Simulation summary

| formula | space group | system | theory | remark | result |
|---|---|---|---|---|---|
| BN | F-43m | La-on-B substitution, electrically neutral | HSE06 (partly with r2SCAN force constants) + T-matrix | not checked against measurements; from a small supercell, whose images affect the defect strongly | phonon-scattering resonance frequency f_res 4.5 THz |
| α-quartz SiO2 | P3221 | P on Si's site next to interstitial O, charge -1, atom: P with 5 O at 1.58 to 1.69 Å and 1 Si at 2.61 Å, part of the defect | r2SCAN | - | ground-state q_Bader(P) 3.72 e |
| dissociation step SiH2N(CH3)2(a) → N(CH3)2(a) + SiH2(a) on the Si-terminated (10-11) slab of hexagonal MoSi2 | - | - | r2SCAN+rVV10//rev-vdW-DF2 | the same calculation in rev-vdW-DF2 missed its lab check; the surface itself rearranges; further bonds break past the saddle | activation barrier relative to the adsorbed reactant 0.47 eV |
| reaction cyclo[CH(SiCl3)CHCHCHCH]* → (Cp)* + SiCl3* on Ni/Si-terminated NiSi(010) (axes b < a < c) | - | - | optB88-vdW//rev-vdW-DF2 | the same calculation in rev-vdW-DF2 missed its lab check | activation barrier relative to the adsorbed reactant 1.77 eV; TS energy vs. gas-phase reactant -0.51 eV |
| RuCl2 + F channel of gas-phase RuFCl2 dissociation | - | - | CCSD(T)//ωB97X-D3(BJ) | not checked against measurements | BDE(0 K) 3.26 eV |
| amorphous Al2O3 with 7.2 OH per nm² | - | reaction OH* + CF3C2H4SH → C3H4F3S* + H2O, 1.11 nm² cell | ωB97M-V//r2SCAN+rVV10 | r2SCAN+rVV10 missed its lab check on barriers; a lower path may exist; one patch of a glass that a learned potential made; the slab has a lower form | activation energy from the adsorbed state 0.97 eV; ΔE_TS (vs. separated reactants) -0.05 eV |
| β-Si3N4(0001) with 6.0 NH2 and 6.0 NH per nm² | - | C atom (in C5H15N2Si; bonded to 3 H and Si) of the adsorbed product of the step N-H* + SiMe2(NMe2)2 → N-SiMe(NMe2)2* + CH4, coverage 0.67 per nm² | r2SCAN ΔSCF on r2SCAN+rVV10 geometries | not checked against measurements; the product may have lower forms | C 1s core-level shift with respect to C bound to 3 H and Si in gaseous bis(dimethylamino)dimethylsilane -1.35 eV; C 1s XPS binding energy shift due to initial-state effects, relative to C attached to 3 H and Si in bis(dimethylamino)dimethylsilane (BDMADMS) vapor -0.37 eV; C 1s final-state shift referenced to C bonded to 3 H and Si in the free Me2Si(NMe2)2 molecule -0.98 eV |
| elementary step MoI2* → MoI* + I* on β-Mo2N(001) (Mo/N termination) | - | - | rev-vdW-DF2 | - | molybdenum-iodine distance in the activated complex (bond being broken) 3.19 angstrom; imaginary frequency of the transition state (magnitude, rigid slab) 18 cm-1; q_ads(TS), net Bader charge -0.42 e; ZPE difference between transition state and initial state -0.01 eV |
| HfO2 in space group Pca2₁ (No. 29) | - | (001) film, -1% biaxial strain, single domain, axis 1 = long axis, axis 3 ∥ P (fluorite reference) | LDA | not checked against measurements | elastic stiffness coefficient c11 (Voigt notation) 467 GPa; elastic stiffness coefficient c22 (Voigt notation) 426 GPa; elastic stiffness coefficient c33 (Voigt notation) 423 GPa; elastic stiffness coefficient c23 (Voigt notation) 151 GPa; elastic stiffness coefficient c13 (Voigt notation) 150 GPa; elastic stiffness coefficient c12 (Voigt notation) 199 GPa |
| Pca2₁ Hf0.5Zr0.5O2 with 3.12% Sr on cation sites, compensated by vacancies on 1.56% of O sites | - | biaxially strained (0%) (111) film, one Zr16Hf15SrO63 special quasi-random supercell, monodomain state, direction 1 the long axis and direction 3 the polar axis, with P measured from fluorite | PBEsol | not checked against measurements | elastic stiffness coefficient c11 (Voigt notation) 361 GPa; elastic stiffness coefficient c22 (Voigt notation) 364 GPa; elastic stiffness coefficient c33 (Voigt notation) 361 GPa; elastic stiffness coefficient c23 (Voigt notation) 122 GPa; elastic stiffness coefficient c13 (Voigt notation) 114 GPa; elastic stiffness coefficient c12 (Voigt notation) 143 GPa |
| the reaction AlH* → Al* + H* on Al-terminated θ-CuAl2(001) | - | - | r2SCAN+rVV10//rev-vdW-DF2 | this method puts whole depositions too far uphill | Δ_rE for separately adsorbed species 0.09 eV |
| the gas-phase reaction AsH2Cl → AsH2 + Cl | - | - | ωB97M(2)//PBE0-D3(BJ) | - | bond dissociation enthalpy at 298 K 307.2 kJ mol⁻¹ |
| Cu | Fm-3m | substitutional-interstitial Ag-C pair (Ag on the Cu site), supercell of 108 sites, pair distance 2.16 Å, 4 shared host neighbours, C with 5 neighbouring Cu | r2SCAN | - | excess relaxation volume of the pair over the two separated defects combined 0.5 Å³; largest displacement among the host lattice atoms 0.28 angstrom; Ag Bader charge -0.04 e; shortest Ag-Cu interatomic distance 2.54 angstrom; displacement of Ag from the ideal lattice site 0.16 angstrom; C Bader charge -0.88 e |
| perovskite BaTiO3:Al,Ta (1 Al_Ti + 1 Ta_Ti per 8 f.u.) | - | lowest-energy configuration found, zero stress, space group Cm, pseudocubic axes with a ≤ b ≤ c | LDA | not checked against measurements; includes local shifts around the defects | average polar displacement of Ti along a 0.065 angstrom; polar displacement parallel to b averaged over titanium sites 0.045 angstrom; average c-axis polar displacement of titanium atoms 0.045 angstrom |
| zircon-type HfSiO4 | - | Si on the Hf site, energetically preferred configuration in each charge state | DD-r2SCAN | not checked against measurements | relaxation volume in charge state 0 -9.4 Å³; formation energy sensitivity to equibiaxial tensile strain in the (001) plane for the defect with charge 0, ∂E_form/∂ε 381 meV/%; minimum ∂E_form/∂ε over orientations, uniaxial tension along [100] with lateral relaxation, charge state 0 160 meV/%; rate of change of the formation energy with uniaxial-stress tensile strain along [100], q = 0, highest value over orientations 200 meV/% |
| InGaZnO4 in the amorphous phase | - | O atom (bonded to 1 Ga and 3 Zn at 1.81 to 2.19 Å), no defects, quench #1 | LAK on r2SCAN geometries | such values missed their lab check; a learned potential made the glass | oxygen-17 quadrupolar coupling C_Q -3.22 MHz |